Relaxed structures from a DFT study of the reaction TiCl4 → TiCl3* + Cl* (dissociative adsorption) on bare GaAs(110)

They can include metastable forms and reference structures, such as a clean host or a free molecule. Learned potentials proposed many of the starting structures, and made any amorphous part.

A slab (As30Cl4Ga30Ti), relaxed in r2SCAN+rVV10 with the first 24 atoms held:
65
Lattice="11.9803 0 0 0 11.2952 0 0 0 27.5" pbc="T T F"
As 1.997 1.584 6
As 5.99 1.583 6
As 9.984 1.584 6
As 1.997 7.231 6
As 5.99 7.231 6
As 9.984 7.231 6
Ga 0 0.397 6.671
Ga 3.993 0.396 6.671
Ga 7.987 0.396 6.671
Ga 0 6.044 6.671
Ga 3.993 6.044 6.671
Ga 7.987 6.044 6.671
Ga 1.996 2.787 8.159
Ga 5.99 2.787 8.159
Ga 9.984 2.787 8.159
As 0 4.211 8.239
As 3.993 4.21 8.239
As 7.987 4.21 8.239
Ga 1.997 8.434 8.158
Ga 5.99 8.434 8.159
Ga 9.984 8.434 8.158
As 0 9.858 8.238
As 3.993 9.858 8.238
As 7.987 9.858 8.238
Ga 3.995 0.011 10.22
Ga 11.979 0.01 10.22
As 1.997 1.443 10.238
As 5.99 1.435 10.233
As 9.984 1.435 10.233
Ga 4.001 5.64 10.237
Ga 7.987 5.634 10.236
Ga 11.973 5.64 10.238
As 1.997 7.066 10.223
As 5.994 7.076 10.234
As 9.979 7.076 10.234
Ga 7.988 11.292 10.24
As 0.006 4.208 12.238
As 3.987 4.209 12.238
As 7.987 4.166 12.209
Ga 1.997 8.498 12.225
As 4.005 9.882 12.198
As 7.987 9.861 12.241
As 11.969 9.882 12.198
Ga 1.997 2.765 12.34
Ga 5.978 2.757 12.33
Ga 9.995 2.757 12.329
Ga 5.987 8.439 12.298
Ga 9.988 8.44 12.298
Ga 7.987 0.397 13.824
Ga 4.067 6.035 13.809
Ga 7.987 5.993 13.755
Ga 11.907 6.035 13.809
Ga 0.017 0.306 13.909
Ga 3.976 0.305 13.909
As 1.997 7.212 14.346
As 1.997 1.581 14.48
As 5.98 1.565 14.484
As 9.993 1.566 14.483
As 6.04 7.228 14.467
As 9.935 7.228 14.467
Cl 0.048 9.7 15.838
Cl 3.944 9.702 15.84
Ti 1.996 8.897 16.663
Cl 1.995 6.968 17.707
Cl 1.994 10.217 18.432

A slab (As30Cl4Ga30Ti), relaxed in r2SCAN+rVV10 with the first 24 atoms held:
65
Lattice="11.9803 0 0 0 11.2952 0 0 0 27.5" pbc="T T F"
As 1.997 1.584 6
As 5.99 1.583 6
As 9.984 1.584 6
As 1.997 7.231 6
As 5.99 7.231 6
As 9.984 7.231 6
Ga 0 0.397 6.671
Ga 3.993 0.396 6.671
Ga 7.987 0.396 6.671
Ga 0 6.044 6.671
Ga 3.993 6.044 6.671
Ga 7.987 6.044 6.671
Ga 1.996 2.787 8.159
Ga 5.99 2.787 8.159
Ga 9.984 2.787 8.159
As 0 4.211 8.239
As 3.993 4.21 8.239
As 7.987 4.21 8.239
Ga 1.997 8.434 8.158
Ga 5.99 8.434 8.159
Ga 9.984 8.434 8.158
As 0 9.858 8.238
As 3.993 9.858 8.238
As 7.987 9.858 8.238
Ga 4.004 0.02 10.217
Ga 11.968 0.014 10.222
As 1.992 1.432 10.228
As 6.01 1.427 10.227
As 9.976 1.443 10.23
Ga 4 5.629 10.249
Ga 7.979 5.631 10.245
Ga 11.973 5.649 10.234
As 1.998 7.071 10.224
As 5.988 7.071 10.226
As 9.975 7.074 10.236
Ga 7.996 11.283 10.234
As 4.011 4.138 12.2
As 0.002 4.195 12.22
Ga 2.01 8.553 12.193
As 4.023 9.896 12.194
As 7.986 9.856 12.233
As 11.959 9.894 12.222
Ga 5.994 2.717 12.337
Ga 1.998 2.752 12.323
Ga 9.97 2.784 12.314
As 7.968 4.204 12.253
Ga 5.987 8.43 12.284
Ga 9.987 8.438 12.298
Ga 7.969 0.385 13.821
Ga 11.969 0.42 13.814
Ga 7.996 6.04 13.828
Ga 11.908 5.988 13.819
Ga 3.957 0.283 13.931
Ga 4.079 5.82 13.904
As 2.047 7.14 14.169
As 5.981 7.236 14.421
As 5.968 1.542 14.508
As 1.983 1.592 14.483
As 9.963 1.591 14.474
As 9.986 7.26 14.493
Cl 3.462 9.751 15.946
Cl 3.6 5.175 16.206
Ti 3.197 7.561 16.567
Cl 1.367 7.544 17.728
Cl 4.843 7.565 18.037

A slab (As30Cl4Ga30Ti), relaxed in r2SCAN+rVV10 with the first 24 atoms held:
65
Lattice="11.9803 0 0 0 11.2952 0 0 0 27.5" pbc="T T F"
As 1.997 1.584 6
As 5.99 1.583 6
As 9.984 1.584 6
As 1.997 7.231 6
As 5.99 7.231 6
As 9.984 7.231 6
Ga 0 0.397 6.671
Ga 3.993 0.396 6.671
Ga 7.987 0.396 6.671
Ga 0 6.044 6.671
Ga 3.993 6.044 6.671
Ga 7.987 6.044 6.671
Ga 1.996 2.787 8.159
Ga 5.99 2.787 8.159
Ga 9.984 2.787 8.159
As 0 4.211 8.239
As 3.993 4.21 8.239
As 7.987 4.21 8.239
Ga 1.997 8.434 8.158
Ga 5.99 8.434 8.159
Ga 9.984 8.434 8.158
As 0 9.858 8.238
As 3.993 9.858 8.238
As 7.987 9.858 8.238
Ga 4.003 0.022 10.215
Ga 11.967 0.011 10.224
As 1.99 1.432 10.228
As 6.012 1.427 10.226
As 9.977 1.446 10.233
Ga 3.999 5.629 10.247
Ga 7.979 5.632 10.246
Ga 11.974 5.647 10.236
As 1.998 7.07 10.225
As 5.988 7.07 10.224
As 9.976 7.073 10.236
Ga 7.999 11.284 10.235
As 4.009 4.129 12.191
As 0.006 4.2 12.228
Ga 2.013 8.545 12.2
As 4.019 9.899 12.191
As 7.987 9.857 12.232
As 11.962 9.889 12.224
Ga 1.995 2.746 12.325
Ga 5.997 2.715 12.337
Ga 9.972 2.79 12.318
As 7.967 4.207 12.256
Ga 5.984 8.438 12.275
Ga 9.986 8.437 12.298
Ga 7.97 0.386 13.821
Ga 11.97 0.415 13.814
Ga 7.997 6.041 13.835
Ga 11.918 5.994 13.83
Ga 3.96 0.277 13.936
Ga 4.072 5.813 13.887
As 2.057 7.15 14.194
As 5.968 7.236 14.403
As 5.97 1.542 14.509
As 1.984 1.586 14.486
As 9.966 1.589 14.473
As 9.987 7.264 14.496
Cl 3.563 9.758 15.955
Cl 3.667 5.154 16.195
Ti 3.344 7.551 16.55
Cl 1.546 7.532 17.765
Cl 5.009 7.546 17.998

A slab (As30Cl4Ga30Ti), relaxed in r2SCAN+rVV10 with the first 24 atoms held:
65
Lattice="11.9803 0 0 0 11.2952 0 0 0 27.5" pbc="T T F"
As 1.997 1.584 6
As 5.99 1.583 6.001
As 9.984 1.584 6
As 1.997 7.231 6
As 5.99 7.231 6
As 9.984 7.231 6
Ga 0 0.397 6.671
Ga 3.993 0.396 6.671
Ga 7.987 0.396 6.671
Ga 0 6.044 6.671
Ga 3.993 6.044 6.671
Ga 7.987 6.044 6.671
Ga 1.996 2.787 8.159
Ga 5.99 2.787 8.159
Ga 9.984 2.787 8.159
As 0 4.211 8.239
As 3.993 4.21 8.238
As 7.987 4.21 8.238
Ga 1.997 8.434 8.158
Ga 5.99 8.434 8.159
Ga 9.984 8.434 8.158
As 0 9.858 8.238
As 3.994 9.858 8.238
As 7.987 9.858 8.238
Ga 3.998 0.006 10.232
Ga 11.975 0.007 10.23
As 1.997 1.435 10.225
As 5.998 1.426 10.231
As 9.976 1.427 10.231
Ga 4.019 5.649 10.225
Ga 7.987 5.626 10.246
Ga 11.955 5.651 10.225
As 1.997 7.055 10.217
As 6.002 7.085 10.236
As 9.972 7.085 10.236
Ga 7.987 11.278 10.245
As 4.01 4.172 12.184
As 7.987 4.168 12.23
As 11.964 4.173 12.185
Ga 1.996 8.558 12.158
As 4.006 9.911 12.237
As 11.967 9.912 12.234
Ga 5.997 2.72 12.343
Ga 9.978 2.72 12.343
Ga 1.997 2.761 12.313
Ga 5.98 8.451 12.301
Ga 9.994 8.451 12.301
As 7.987 9.865 12.262
Ga 4.176 5.95 13.77
Ga 7.987 6.012 13.771
Ga 11.796 5.951 13.77
Ga 7.988 0.4 13.864
Ga 0.071 0.275 14.034
Ga 3.925 0.279 14.034
As 1.996 7.034 14.158
As 5.969 1.555 14.502
As 10.008 1.554 14.501
As 1.997 1.679 14.456
As 6.035 7.253 14.489
As 9.939 7.254 14.491
Cl 0.327 9.978 15.891
Cl 3.659 9.992 15.915
Ti 2.004 8.294 16.329
Cl 0.392 7.219 17.406
Cl 3.624 7.19 17.367

A slab (As30Cl4Ga30Ti), relaxed in r2SCAN+rVV10 with the first 24 atoms held:
65
Lattice="11.9803 0 0 0 11.2952 0 0 0 27.5" pbc="T T F"
As 1.997 1.584 6
As 5.99 1.583 6
As 9.984 1.584 6
As 1.997 7.231 6
As 5.99 7.231 6
As 9.984 7.231 6
Ga 0 0.397 6.671
Ga 3.993 0.396 6.671
Ga 7.987 0.396 6.671
Ga 0 6.044 6.671
Ga 3.993 6.044 6.671
Ga 7.987 6.044 6.671
Ga 1.996 2.787 8.159
Ga 5.99 2.787 8.159
Ga 9.984 2.787 8.159
As 0 4.211 8.239
As 3.993 4.21 8.239
As 7.987 4.21 8.239
Ga 1.997 8.434 8.158
Ga 5.99 8.434 8.159
Ga 9.984 8.434 8.158
As 0 9.858 8.238
As 3.993 9.858 8.238
As 7.987 9.858 8.238
Ga 3.998 0.009 10.226
Ga 11.977 0.017 10.219
As 1.998 1.445 10.241
As 5.995 1.434 10.233
As 9.977 1.436 10.23
Ga 4.016 5.629 10.25
Ga 7.978 5.628 10.244
Ga 11.967 5.643 10.232
As 2.003 7.051 10.211
As 5.993 7.076 10.228
As 9.974 7.069 10.231
Ga 7.987 11.287 10.237
As 0.005 4.179 12.212
As 4.004 4.235 12.242
As 7.974 4.188 12.238
Ga 2.004 8.538 12.159
As 7.975 9.845 12.226
As 4.025 9.882 12.218
As 11.959 9.878 12.198
Ga 2.04 2.777 12.34
Ga 5.966 2.76 12.329
Ga 9.971 2.759 12.323
Ga 5.987 8.397 12.313
Ga 9.977 8.437 12.286
Ga 7.979 0.38 13.801
Ga 7.95 6.022 13.798
Ga 11.801 5.978 13.781
Ga 0.018 0.342 13.861
Ga 3.979 0.355 13.883
Ga 4.204 5.68 14.2
As 2.013 7.048 14.16
As 1.988 1.595 14.48
As 5.996 1.564 14.49
As 9.983 1.557 14.47
As 6.019 7.264 14.483
As 9.923 7.25 14.481
Cl 3.939 4.481 16.009
Cl 0.126 9.831 16.004
Ti 1.913 8.52 16.127
Cl 3.745 9.757 16.052
Cl 1.834 7.203 17.84

A slab (As30Cl4Ga30Ti), relaxed in r2SCAN+rVV10 with the first 24 atoms held:
65
Lattice="11.9803 0 0 0 11.2952 0 0 0 27.5" pbc="T T F"
As 1.997 1.584 6
As 5.99 1.583 6.001
As 9.984 1.584 6
As 1.997 7.231 6
As 5.99 7.231 6
As 9.984 7.231 6
Ga 0 0.397 6.671
Ga 3.993 0.396 6.671
Ga 7.987 0.396 6.671
Ga 0 6.044 6.671
Ga 3.993 6.044 6.671
Ga 7.987 6.044 6.671
Ga 1.996 2.787 8.159
Ga 5.99 2.787 8.159
Ga 9.984 2.787 8.159
As 0 4.211 8.239
As 3.993 4.21 8.238
As 7.987 4.21 8.238
Ga 1.997 8.434 8.158
Ga 5.99 8.434 8.159
Ga 9.984 8.434 8.158
As 0 9.858 8.238
As 3.994 9.858 8.238
As 7.987 9.858 8.238
Ga 3.998 0.01 10.225
Ga 11.978 0.016 10.219
As 1.998 1.445 10.24
As 5.996 1.434 10.233
As 9.977 1.436 10.23
Ga 4.016 5.629 10.249
Ga 7.979 5.628 10.243
Ga 11.967 5.643 10.232
As 2.004 7.051 10.211
As 5.993 7.075 10.228
As 9.974 7.069 10.231
Ga 7.986 11.287 10.237
As 0.006 4.18 12.212
As 4.005 4.234 12.241
As 7.975 4.187 12.237
Ga 2.006 8.537 12.159
As 7.975 9.845 12.225
As 4.025 9.882 12.217
As 11.96 9.877 12.198
Ga 2.041 2.777 12.34
Ga 5.966 2.759 12.329
Ga 9.971 2.759 12.323
Ga 5.986 8.397 12.313
Ga 9.978 8.438 12.286
Ga 7.979 0.38 13.801
Ga 7.952 6.022 13.798
Ga 11.8 5.978 13.78
Ga 0.018 0.344 13.86
Ga 3.979 0.353 13.885
Ga 4.205 5.679 14.199
As 2.014 7.046 14.16
As 1.988 1.596 14.48
As 5.996 1.564 14.49
As 9.982 1.557 14.47
As 6.02 7.263 14.483
As 9.924 7.251 14.481
Cl 3.941 4.478 16.007
Cl 0.133 9.823 16.004
Cl 3.752 9.768 16.042
Ti 1.925 8.52 16.124
Cl 1.863 7.208 17.839
